First-principles data

Formula  Space group  System  Theory  Remark  Result
the gas-phase dissociation TaCl4(NHMe) → TaCl3(NHMe) + Cl  -  -  CCSD(T)//ωB97X-D3(BJ)  not checked against measurements  bond dissociation energy at 0 K 3.87 eV
Cu  Fm-3m  randomly distributed substitutional Br on Cu sites, defect-to-lattice-site ratio 2.9:100, frozen ions, orientationally averaged  PBEsol + Kubo-Greenwood  -  residual resistivity 21.9 μΩ cm; residual resistivity per defect concentration 7.6 μΩ cm per % of sites
a-La2Si2O7  -  reaction Si-O + CH3OH → Si-OCH3 + H-O of one molecule with one Si-O bond, at the bond with the most stable TS found  PBE0-D3(BJ) on r2SCAN+rVV10 geometries  barely checked against measurements; a learned potential made the glass; probably about 0.2 eV too low, to judge by coupled cluster on molecules; the search is unsure in glasses with a metal; the molecule may have easier ways to react; includes the molecule's move from another atom, where it may react more easily  activation barrier (from the molecule's lowest state beside the bond) 1.09 eV
CH3CH* → CH2CH* + H*, Al/Cu-terminated η2-CuAl(001), axes b < c < a  -  -  r2SCAN+rVV10//rev-vdW-DF2  not checked against measurements  reaction energy (each species adsorbed separately) 0.55 eV
clean W(110)  -  ordered monolayer of the thiol C6H6S (R-SH → RS* + ½ H2, R = phenyl)  BEEF-vdW on rev-vdW-DF2 geometries  this kind of calculation missed its lab check; at one density or more, a ring has leant over, and binds through its carbons  packing density with the lowest energy per molecule (out of 3.54, 4.04 and 4.72) 3.54 molecules/nm²
elementary step cyclo[CH2CH2CH2CH2CH2]* → cyclo[CH2CH2CH2CH2CH]* + H* on ScSi(010) (Sc/Si termination, lattice parameters c < a < b)  -  -  harmonic transition-state theory on rev-vdW-DF2  this method missed its lab check on barriers  log10 of the forward rate constant in s⁻¹ (200 °C) 3.6; log10 of the forward rate constant in s⁻¹ (300 °C) 5.2; log10 of the forward rate constant in s⁻¹ (400 °C) 6.4; log10 of the backward rate constant in s⁻¹ (300 °C, per site at unit coverages) 3.3; log10 of the reaction probability per collision from the gas (300 °C) -7.0
TiN  Fm-3m  ordered alloy with Ir substituting for 1 of 8 Ti atoms, neutral Ti7IrN8 cell of symmetry Fm-3m  RPBE  -  mean lattice constant a (of the host's cell) 4.294 Å
gas-phase reaction InH2(SiH3) → InH + SiH4  -  -  transition-state theory on ωB97M-V//PBE0-D3(BJ)  not checked against measurements  log10 of the high-pressure rate constant in s⁻¹ (200 °C) -4.0; log10 of the high-pressure rate constant in s⁻¹ (300 °C) -1.1; log10 of the high-pressure rate constant in s⁻¹ (400 °C) 0.9
amorphous In-Zn oxide (In:Zn = 1:3)  -  Zn atom (bonded to 4 O at 1.92 to 2.04 Å) (the lower in coupling of 2 such), defect-free, quenched sample 7  LAK on r2SCAN geometries  such values missed their lab check; a learned potential made the glass  quadrupole coupling C_Q of ⁶⁷Zn -18.7 MHz
vapor-phase conversion of SiH(CH3)3 and CH3 into SiH(CH2)(CH3)2 and CH4 by an abstraction mechanism  -  -  PBE0-D3(BJ)//ωB97X-D3(BJ)  -  reaction enthalpy at 298 K -15.2 kJ/mol
*CH3CCH → *CH3CC + *H on the Al/Ru-terminated RuAl(110) facet  -  -  RPBE//rev-vdW-DF2  not checked against measurements  reaction energy (each species adsorbed separately) 0.30 eV
amorphous oxide with a metal composition of In:Ga:Zn = 5:1:6  -  Ga atom (bonded to 4 O at 1.80 to 1.85 Å), non-defective cell, melt-quench realization 7  LAK on r2SCAN geometries  such values missed their lab check; a learned potential made the glass  quadrupole coupling C_Q of ⁷¹Ga -8.7 MHz
polar orthorhombic Hf0.5Zr0.5O2 (space group 29) with cation-site Li at 6.25% and compensating O vacancies on 4.69% of the O sublattice  -  unstressed, disorder represented by a single Hf15Zr15Li2O61 quasirandom cell  HSE06 hybrid DFT  not checked against measurements; the polar phase is strongly distorted  lattice constant a 5.217 Å; lattice constant b 5.056 Å; lattice constant c 5.098 Å
bilayer of GaSe-type GaInS2 (S-Ga-In-S from the bottom) on ZrS2 in AbC BccB stacking  -  sites labeled bottom to top, uppercase for anions and lowercase for cations, strained to the same lattice parameter  HSE06-D3(BJ) on r2SCAN+rVV10 geometries  not checked against measurements; sensitive to the layer spacing, which this method didn't relax  energy relative to AbC AbbA stacking 19.79 meV per unit cell
HCHO* → CH2* + O* step on the (0001) facet of Ru precovered with 0.6 p-cymene per nm²  -  1.59 nm² cell, cymene: p-cymene  optB88-vdW//rev-vdW-DF2  the same calculation in rev-vdW-DF2 missed its lab check on clean surfaces' barriers  activation barrier from the adsorbed reactant 0.92 eV; reverse activation barrier from the separately adsorbed products 1.94 eV
GaP  F-43m  He interstitial at the (111) coherent twin boundary, rotation twin, q = 0  r2SCAN (VASP)  not checked against measurements  segregation energy (on the lowest site in the fault, negative if bound) -0.226 eV
amorphous oxide with a metal composition of In:Ga:Zn = 2:1:2  -  O atom (bonded to 2 In and 2 Zn; 2.96 Å from the defect) at an O vacancy holding one H (charge +1; as H on metal; the missing O was bonded to 1 Ga and 3 Zn; nearest metals Zn at 2.0 Å, Zn at 2.2 Å, Ga at 2.3 Å, Zn at 2.7 Å and Zn at 3.3 Å)  r2SCAN meta-GGA  such values missed their lab check; a learned potential made the glass  quadrupole coupling C_Q of ¹⁷O 3.75 MHz; field-gradient asymmetry η 0.61
gas-phase conversion of Rh(acac)(cod) to RhH(CH3O)(acac)(cod) via oxidative addition of CH3OH  -  acac: acetylacetonate, cod: 1,5-cyclooctadiene  ωB97X-D3(BJ)  -  activation entropy at 298 K and 1 bar (from separated reactants, singlet path) -171.3 J/(mol K); zero-point contribution to the activation enthalpy (from separated reactants, singlet path) -5.0 kJ/mol
amorphous In-Ga-Zn oxide (In:Ga:Zn = 3:1:1)  -  O atom (bonded to 3 In at 2.07 to 2.10 Å), defect-free, quenched sample 5  r2SCAN with semicore states  such values missed their lab check; a learned potential made the glass  quadrupole coupling C_Q of ¹⁷O 3.90 MHz
reconstructed bare m-HfO2 (001) doped with S on O sites (2.8 nm⁻²)  -  recoil ejection of S from the surface, topmost S, bonded to 2 Hf atoms of the slab, initial velocity along the outward normal, 1.06 nm² supercell, T = 0 K  r2SCAN molecular dynamics  not checked against measurements  threshold recoil energy 8.40 eV; ratio of the threshold recoil energy to the frozen-atom removal energy 1.06
CH3CH(CH3)OH* → CH3CH(CH3)O* + H* on Co(0001)  -  -  optB88-vdW//rev-vdW-DF2  the same calculation in rev-vdW-DF2 missed its lab check  activation barrier from the adsorbed reactant 0.78 eV; energy of the transition state relative to the gas-phase reactant 0.00 eV
bilayer of MoSSe (Se-Mo-S from the bottom) on MoSSe (S-Mo-Se from the bottom) sliding from AbA BcB to AbA CaC stacking  -  εxx = εyy = -4%, atomic planes listed from the bottom, A/B/C for anions and a/b/c for cations  DFT-LDA  not checked against measurements  energy of a shear domain wall (Frenkel-Kontorova model) 1.039 eV/nm; energy of a tensile domain wall (Frenkel-Kontorova model) 1.641 eV/nm; width of a tensile domain wall (Frenkel-Kontorova model) 7.29 nm
β-Si3N4(0001) with 6.0 NH2 and 6.0 NH per nm²  -  N atom (in C2H7NSi; bonded to 2 C and Si) of the adsorbed product of the step N-SiH(NMe2)2* + H → N-SiH(NMe2)* + HNMe2 (earlier: SiH(NMe2)3 binds at N-H and loses NMe2 as HNMe2), coverage 0.67 per nm²  PBEsol ΔSCF on r2SCAN+rVV10 geometries  not checked against measurements; the product may have lower forms  core-level N 1s binding-energy shift (relative to N bonded to 2 C and Si in gaseous SiH(NMe2)3) -1.03 eV
hexagonal La2O3  -  Al_La-F_O, charge 0, spin 1/2, on the O site with 6 La at a mean 2.73 Å, about C1 symmetry, nucleus: Al with 4 O at 1.79 to 1.81 Å, part of the defect, 3.95 Å from the atom with the most spin  HSE06 hybrid DFT  the cell is far too small for this state; the isotropic part lacks core polarization  principal ²⁷Al hyperfine value (smallest in size) 14.9 MHz; principal ²⁷Al hyperfine value (middle in size) 15.1 MHz; principal ²⁷Al hyperfine value (largest in size) 16.1 MHz